First-principles data

## SrZnB2O5 in C2
DFT (PBEsol) results
E_f: -2.5 eV/atom

## BiSbSeTe2 in P2/m
rVV10 results
E_f: -0.2 eV/atom